Simulation summary

L12 YPt<sub>3</sub> (space group Pm-3m) by DFT-r2SCAN -> resistivity at 300 K 14.4 μΩ cm
chalcopyrite CuGaTe<sub>2</sub>(101) slab by r2SCAN+rVV10 -> surface energy 0.57 J/m2
SrP (strontium phosphide) (space group P-62m), temperature: 300, mass of: P, mass: 74.9 by Boltzmann equation in r2SCAN, with P's mass set to 74.9 -> share of the lattice thermal conductivity that is tunnelling between modes at 300 K by the Boltzmann equation in r2SCAN, with one element's mass changed 4.36 %, share of the heat-carrying phonons' scattering that is by four-phonon collisions at 300 K by the Boltzmann equation in r2SCAN, with one element's mass changed 7.6 %, free path beyond which half of the heat is carried at 300 K by the Boltzmann equation in r2SCAN, with one element's mass changed 27.2 nm, lattice thermal conductivity along a at 300 K by the Boltzmann equation in r2SCAN, with one element's mass changed 4.24 W/(m K), lattice thermal conductivity along b at 300 K by the Boltzmann equation in r2SCAN, with one element's mass changed 4.24 W/(m K), lattice thermal conductivity along c at 300 K by the Boltzmann equation in r2SCAN, with one element's mass changed 4.09 W/(m K)
CdBeTe2 (space group I-42d), temperature: 300 by Boltzmann equation in the hybrid HSE06 -> mean lattice thermal conductivity in HSE06 at 300 K 7.1 W/(m K), lattice thermal conductivity in its worst direction at 300 K by the Boltzmann equation in HSE06 6.47 W/(m K), ratio of the best direction's lattice thermal conductivity to the worst's at 300 K by the Boltzmann equation in HSE06 1.15, mean width of the phonons, as a share of their frequency, at 300 K by the Boltzmann equation in HSE06 0.80 %, share of the lattice thermal conductivity that is tunnelling between modes at 300 K by the Boltzmann equation in HSE06 1.00 %